Computed values

bare TiN(100), reaction Ru(acac)2(CO)2 → C12H13O6Ru* + H* (by C-H scission, with the H going to the surface's N; Ru(acac)2(CO)2 = bis(acetylacetonato)dicarbonylruthenium) at a full inhibitor layer of butanethiol (bound by BuSH → C4H9S* + ½ H2; 5.6 per nm²), less one molecule per cell,, 1.78 nm² cell, gas at 10 Pa; transition-state theory on optB88-vdW//r²SCAN+rVV10 (remark: not checked against measurements; from a constrained structure, not a true saddle; its electronic state is in doubt; the reference layer relaxed to a lower form; with estimated vibrations); log10 of the rate constant of the reaction from the adsorbed state in s⁻¹ (250 °C) -35.2
methylated amorphous SiO2 with 2.8 Si-CH3/nm² and 1.4 OH/nm² (model of SiOCH), reaction O-H* + Ir(MeCp)(chd) → O-Ir(MeCp)(chd·H)* (Ir(MeCp)(chd) = (1,3-cyclohexadiene)(methylcyclopentadienyl)iridium) at a full inhibitor layer of (dimethylamino)trimethylsilane (bound by SiMe3(NMe2) + H* → SiC3H9* + C2H7N; 0.7 per nm²), 10 Pa gas pressure, 1.45 nm² cell; transition-state theory on HSE06-D3(BJ)//r²SCAN+rVV10 (remark: not checked against measurements; one patch of a glass that a learned potential made; the slab may have a lower form; with estimated vibrations); log10 of the rate constant of the reaction from the adsorbed state in s⁻¹ (250 °C) -8.6
a-Si3N4 with 4.3 NH2/nm² and 4.3 NH/nm², reaction N-H* + Hf(NMe2)4 → N-Hf(NMe2)3* + HNMe2 (Hf(NMe2)4 = tetrakis(dimethylamido)hafnium) at a full inhibitor layer of octylphosphonic acid (bound by OctPO3H2 + NH2* → PC8H18O3* + NH3; 4.3 per nm²), less one molecule per cell,, 10 Pa gas pressure, 1.16 nm² cell; transition-state theory on ωB97M-V//r²SCAN+rVV10 (remark: not checked against measurements; from a constrained structure, not a true saddle; its edge-sharing tetrahedra may be unusually reactive; one patch of a glass that a learned potential made; the reference layer relaxed to a lower form; the slab has a lower form; with estimated vibrations); log10 of the rate constant of the reaction from the adsorbed state in s⁻¹ (250 °C) -37.4
Si(100)-(2×1), with one OH and one H on each dimer, and every OH on the same side of the row, reaction Si-H* + Ru(tmm)(CO)3 → Si-Ru(CO)3(tmm·H)* (Ru(tmm)(CO)3 = tricarbonyl(trimethylenemethane)ruthenium) at a full inhibitor layer of (dimethylamino)trimethylsilane (bound by SiMe3(NMe2) + H* → SiC3H9* + C2H7N; 3.4 per nm²), 1.18 nm² cell, gas at 10 Pa; transition-state theory on optB88-vdW//r²SCAN+rVV10 (remark: not checked against measurements; a surface atom is drawn up, over an unknown barrier; an electron may have moved between the precursor and the surface; from a constrained structure, not a true saddle; its electronic state is in doubt; other bonds change too; with estimated vibrations); log10 of the rate constant of the reaction from the adsorbed state in s⁻¹ (250 °C) -44.4
molybdenum (110) surface with an ordered (2×1) oxygen adlayer in three-fold hollows at half-monolayer coverage, reaction RuCp2 → Ru(C5H5)* + C5H5* (RuCp2 = bis(cyclopentadienyl)ruthenium), 10 Pa gas pressure, 1.12 nm² cell; transition-state theory on rev-vdW-DF2//r²SCAN+rVV10 (remark: this method missed its lab check on sticking probabilities; a higher saddle may lie on the way; with estimated vibrations); log10 of the rate constant of the reaction from the adsorbed state in s⁻¹ (250 °C) 1.7
clean ruthenium (0001) surface, reaction HfCp(NMe2)3 → Hf(C5H5)(NMe2)2* + NMe2* (HfCp(NMe2)3 = (cyclopentadienyl)tris(dimethylamido)hafnium) at a full inhibitor layer of butyl(dimethylamino)dimethylsilane (bound by SiMe2(nBu)(NMe2) → SiC8H20N* + ½ H2; 1.9 per nm²), 10 Pa gas pressure, 1.57 nm² cell; transition-state theory on rev-vdW-DF2//r²SCAN+rVV10 (remark: not checked against measurements; the inhibitors move aside, over an unknown barrier; with estimated vibrations); log10 of the rate constant of the reaction from the adsorbed state in s⁻¹ (250 °C) -17.1
hydroxylated m-HfO2(-111) (2.3 terminal OH/nm², 2.3 bridging OH/nm²), reaction O-H* + Hf(NMe2)4 → O-Hf(NMe2)3* + HNMe2 (Hf(NMe2)4 = tetrakis(dimethylamido)hafnium) at a full inhibitor layer of (dimethylamino)trimethylsilane (bound by SiMe3(NMe2) + H* → SiC3H9* + C2H7N; 3.1 per nm²), 10 Pa gas pressure, 1.31 nm² cell; transition-state theory on rev-vdW-DF2//r²SCAN+rVV10 (remark: not checked against measurements; from a constrained structure, not a true saddle; with estimated vibrations); log10 of the rate constant of the reaction from the adsorbed state in s⁻¹ (250 °C) -39.5
clean tungsten (110) surface, reaction Mo(cht)(CO)3 → C10H7MoO3* + H* (by C-H scission; Mo(cht)(CO)3 = tricarbonyl(cycloheptatriene)molybdenum) at a full inhibitor layer of butanal (bound by butanal → C4H7O* + ½ H2; 4.0 per nm²), less one molecule per cell,, 10 Pa gas pressure, 1.48 nm² cell; transition-state theory on optB88-vdW//r²SCAN+rVV10 (remark: not checked against measurements; the inhibitors move aside, over an unknown barrier; with estimated vibrations); log10 of the rate constant of the reaction from the adsorbed state in s⁻¹ (250 °C) -11.0
bare Cu(111), reaction [C5H7O2]* + Ru(chd)(CO)3 → [C5H7O2]Ru(chd)(CO)2* + CO (Ru(chd)(CO)3 = tricarbonyl(1,3-cyclohexadiene)ruthenium) at a full inhibitor layer of acetylacetone (enol) (bound by Hacac → C5H7O2* + ½ H2; 2.7 per nm²), less one molecule per cell,, 1.48 nm² cell, gas at 10 Pa; transition-state theory on rev-vdW-DF2//r²SCAN+rVV10 (remark: not checked against measurements; from a constrained structure, not a true saddle; with estimated vibrations); log10 of the rate constant of the reaction from the adsorbed state in s⁻¹ (250 °C) 2.8
clean platinum (111) surface, reaction Ru(EtCp)(dmpd) → Ru(EtCp)* + dmpd* (Ru(EtCp)(dmpd) = (2,4-dimethylpentadienyl)(ethylcyclopentadienyl)ruthenium), 10 Pa gas pressure, 1.07 nm² cell; transition-state theory on rev-vdW-DF2//r²SCAN+rVV10 (remark: this method missed its lab check on sticking probabilities; a higher saddle may lie on the way; crowded by its periodic images; its electronic state is in doubt; the adsorbed molecule has a nearly broken bond; the saddle may be that of another motion; with estimated vibrations); log10 of the rate constant of the reaction from the adsorbed state in s⁻¹ (250 °C) 1.1
hydroxylated monoclinic ZrO2(-111) with 4.5 bridging OH nm⁻², reaction Zr(NMe2)4 → Zr(NMe2)3* + NMe2* (Zr(NMe2)4 = tetrakis(dimethylamido)zirconium) at a full inhibitor layer of aniline (bound by aniline + OH* → C6H6N* + H2O; 2.3 per nm²), less one molecule per cell,, 10 Pa gas pressure, 1.33 nm² cell; transition-state theory on ωB97M-V//r²SCAN+rVV10 (remark: not checked against measurements; with estimated vibrations); log10 of the rate constant of the reaction from the adsorbed state in s⁻¹ (250 °C) 4.8
a-Al2O3 with a surface OH coverage of 7.2 per nm², reaction MoF6 → MoF5* + F* at a full inhibitor layer of butylphosphonic acid (bound by BuPO3H2 + OH* → PC4H10O3* + H2O; 5.4 per nm²), 10 Pa gas pressure, 1.11 nm² cell; transition-state theory on r²SCAN+rVV10 (remark: not checked against measurements; from a constrained structure, not a true saddle; one patch of a glass that a learned potential made; the reference layer relaxed to a lower form; the slab has a lower form; with estimated vibrations); log10 of the rate constant of the reaction from the adsorbed state in s⁻¹ (400 °C) -29.7
bare C54-phase TiSi2(001), reaction Hf(NMe2)4 → C8H23HfN4* + H* (by C-H scission; Hf(NMe2)4 = tetrakis(dimethylamido)hafnium) at a full inhibitor layer of pyridine (bound by pyridine → C5H4N* + H*; 3.8 per nm²), less one molecule per cell,, 10 Pa gas pressure, 1.57 nm² cell; transition-state theory on optB88-vdW//r²SCAN+rVV10 (remark: not checked against measurements; from a constrained structure, not a true saddle; its electronic state is in doubt; the slab has a lower form; with estimated vibrations); log10 of the rate constant of the reaction from the adsorbed state in s⁻¹ (250 °C) -8.0; log10 of the reverse rate constant in s⁻¹ (250 °C) 3.9; log10 of the reaction probability per collision (250 °C) -16.9
amorphous MoO3 with an OH density of 4.1 nm⁻², as a model of native Mo oxide, reaction O-[C4H12NSi]* + HfCl4 → O-HfCl3* + [C4H12NSi]Cl at a full inhibitor layer of bis(dimethylamino)dimethylsilane (bound by SiMe2(NMe2)2 + H* → SiC4H12N* + C2H7N; 2.0 per nm²), 10 Pa gas pressure, 1.46 nm² cell; transition-state theory on rev-vdW-DF2//r²SCAN+rVV10 (remark: not checked against measurements; an unconfirmed saddle; one patch of a glass that a learned potential made; with estimated vibrations); log10 of the rate constant of the reaction from the adsorbed state in s⁻¹ (250 °C) 2.7
disordered RuO2 layer on Ru(0001), with 3.8 OH per nm² (a model of ruthenium's native oxide), carrying the product of O-H* + MoO2Br2 → O-MoO2Br* + HBr, reaction MoO2Br* + H2 → MoHOBr(OH)*, 10 Pa gas pressure, 1.57 nm² cell; transition-state theory on optB88-vdW//r²SCAN+rVV10 (remark: not checked against measurements; its electronic state is in doubt; one patch of a glass that a learned potential made; with estimated vibrations); log10 of the rate constant of the reaction from the adsorbed state in s⁻¹ (250 °C) -2.1
Cu2O(100) with 5.6 bridging OH per nm² (a model of copper's native oxide), reaction O-H* + HfCl4 → O-HfCl3* + HCl at a full inhibitor layer of acetylacetone (enol) (bound by Hacac + OH* → C5H7O2* + H2O; 2.8 per nm²), less one molecule per cell,, 1.43 nm² cell, gas at 10 Pa; transition-state theory on rev-vdW-DF2//r²SCAN+rVV10 (remark: not checked against measurements; the inhibitors move aside, over an unknown barrier; with estimated vibrations); log10 of the rate constant of the reaction from the adsorbed state in s⁻¹ (250 °C) 2.8; log10 of the reverse rate constant in s⁻¹ (250 °C) 11.3; log10 of the reaction probability per collision (250 °C) -0.1
(2×1)-reconstructed Si0.5Ge0.5(100) with each dimer atom capped by one H, reaction Si-H* + Hf(NMe2)4 → Si-NMe2* + HfH(NMe2)3 (Hf(NMe2)4 = tetrakis(dimethylamido)hafnium), 10 Pa gas pressure, 1.22 nm² cell; transition-state theory on HSE06-D3(BJ)//r²SCAN+rVV10 (remark: r2SCAN+rVV10 missed its lab check on sticking probabilities; an approximate top, which may be no true saddle; one random arrangement of the alloy; with estimated vibrations); log10 of the rate constant of the reaction from the adsorbed state in s⁻¹ (250 °C) 4.0